Computed values

According to MACE-MPA-0 (machine-learned potential), Cu1 Pt1 (P4/mmm, No. 123) (remark: doubtful: the cell and its end members may not have kept one structure) has an energy of mixing from Pt and Cu in the Fm-3m structure of -137.6 meV/atom.